When an isolated slab with 6 metal-atom layers built from bulk ferroelectric Pca21 ZrO2 in the (001) orientation (polar axis: c, cell: 1×2 (53 Å²), adsorbates per cell: 2 OH⁻ on the positive face and 2 H⁺ on the negative, doping per cell: 1 Si_Zr, dopant position: outermost cation layer of the negative face) is calculated with LDA on r2SCAN+rVV10 geometries (remark: the same calculation in r2SCAN+rVV10 missed its lab check), the segregation energy from the film's middle (negative if favorable) is -2.060 eV per Si. We ran CCSD(T)//ωB97X-D3(BJ) on the gas-phase ion-pair formation e⁻ + CF3COOH → CF3CO⁺ + OH⁻ + e⁻ (parent molecule: trifluoroacetic acid) (remark: not checked against measurements) and found that its thermochemical threshold energy at 0 K is 11.41 eV. We ran ωB97M(2)//PBE0-D3(BJ) on the gas-phase reaction ZrCp2Me2 + HF → ZrCpMe2F + CpH (remark: not checked against measurements) and found that its reaction enthalpy at 298 K is 0.8 kJ/mol. When the etch step (*Ge)SiCl3 + *Ge-Cl → *Ge-*Ge + SiCl4(g), where the two that stay were already bonded before the step (SiCl4 leaving, with a neighbour's Cl; once the site has reacted with 2 HCl) on Si0.5Ge0.5(100)-(2×1):Cl (one Cl per dimer atom) (at the silicon atom originally bound to chlorine at 2.03, 2.03 and 2.04 Å and to germanium at 2.43 Å, with the 2.43 Å bond being cleaved, 1.22 nm² slab model) is calculated with r2SCAN+rVV10 (remark: includes the strain of a crowded layer; may include the relief of strain in an etched pit; one random arrangement of the alloy), the zero-point correction to the reaction energy (to the separated products) is -0.03 eV. When a Zn atom (bonded to 4 O; 2.47 Å from the defect) at an O vacancy holding two H (charge +2; as one H on metal and a hydroxyl; the missing O was bonded to 1 Ga and 3 Zn; nearest metals Ga at 1.8 Å, Zn at 2.1 Å, Zn at 2.3 Å, Zn at 2.8 Å and Zn at 3.3 Å) in amorphous oxide with a metal composition of In:Ga:Zn = 1:3:6 is calculated with r2SCAN (remark: such values missed their lab check; a learned potential made the glass; the structure isn't a minimum in HSE06), the quadrupole coupling C_Q of ⁶⁷Zn is -28.4 MHz and the field-gradient asymmetry η is 0.89. When the gas-phase ligand-exchange TS for TiBr4 + Al(C2H5)3 → Ti(C2H5)Br3 + Al(C2H5)2Br (singlet PES, step 2/2) is calculated with ωB97X-D3(BJ), the Ti-Br distance (bond that the reaction breaks) is 2.87 Å, the Ti-Br Mayer bond order (bond that the reaction breaks) is 0.36, the Al-C distance (bond that the reaction breaks) is 2.92 Å, the Al-C Mayer bond order (bond that the reaction breaks) is 0.07, the Ti-C distance (bond that the reaction forms) is 2.07 Å and the Ti-C Mayer bond order (bond that the reaction forms) is 1.07. We ran r2SCAN+rVV10 on one H2O molecule in densified a-SiO2 (at the saddle point of the hop through one cell's limiting aperture, a ring window of 10 Si and 10 O atoms, centered 1.53 Å from the closest atom of the undeformed glass, nearest contact H–O 1.48 Å) (remark: the glass is a bond-switching model; a lower path may be missing) and found that its harmonic wavenumber of the guest with the glass held still (7th highest mode) is 530 cm-1 and its harmonic wavenumber of the guest with the glass held still (8th highest mode) is 380 cm-1. We ran RPBE + transition-state theory with a kT/h prefactor on a carbon dangling bond (C on a top-layer Si site, with three C neighbors) near the interface between SiO2 and the polar faces of 4H-SiC (model 4) (0.9 Å into the 4H-SiC from interface 1, the Si face, (0001), of 4H-SiC against SiO2, total charge 0, reaction: C-H + H′2 → C-H′ + HH′) (remark: one path at one site in one model; the same calculation in HSE06 missed its lab check) and found that its log10 of the zero-point-corrected forward rate per second (at 125 °C) is -36.7, its log10 of the zero-point-corrected forward rate per second (at 400 °C) is -16.2, its log10 of the zero-point-corrected reverse rate per second (at 125 °C) is -36.7 and its log10 of the zero-point-corrected reverse rate per second (at 400 °C) is -16.2. When CH3C(CH3)O(a) → CH3C(CH2)O(a) + H(a) on the Cu(111) facet is calculated with optB88-vdW//rev-vdW-DF2 (remark: the same calculation in rev-vdW-DF2 missed its lab check), the activation barrier from the adsorbed reactant is 1.04 eV and the energy of the transition state relative to the gas-phase reactant is 0.52 eV. When the (111) twin boundary in MnP-type NiSi with interstitial oxygen (with 2.63 solute atoms per square nanometre) is calculated with PBEsol + Landauer transport (remark: the same calculation in r2SCAN missed its lab check on pure metals' clean boundaries; may not be converged), the specific resistance added to the clean boundary's is 0.24 fΩ m², the specific resistance is 1.71 fΩ m², the mean electron reflection probability is 51.5 % and the Landauer conductance per area is 0.3009 ×10¹⁵ S/m². We ran harmonic transition-state theory on optB88-vdW//rev-vdW-DF2 on the surface reaction CoI(ads) → Co(ads) + I(ads) on Si-terminated CoSi2(111) (remark: the same calculation in rev-vdW-DF2 missed its lab check on barriers) and found that its log10 of the forward rate constant in s⁻¹ (200 °C) is 8.5, its log10 of the forward rate constant in s⁻¹ (300 °C) is 9.2, its log10 of the forward rate constant in s⁻¹ (400 °C) is 9.6 and its log10 of the backward rate constant in s⁻¹ (300 °C, per site at unit coverages) is 9.1. When a free-standing (101) film of 6 cation layers cut from tetragonal (P42/nmc) HfO2 (indexed on a 3.6 × 3.6 × 5.2 Å cell, bare, doped with 2 Y for Hf and 1 O vacancy per 45 Å² cell, dopants in the outermost cation layer) is calculated with one-shot HSE06 on r2SCAN+rVV10 orbitals and geometries (remark: not checked against measurements; the doped film is only metastable; the k-mesh can miss a band edge), the ionisation energy (face near the dopants) is 7.71 eV, the ionisation energy (far face) is 7.82 eV, the electron affinity (face near the dopants) is 1.99 eV, the electron affinity (far face) is 2.11 eV and the calculated band gap (counting any surface states) is 5.7 eV.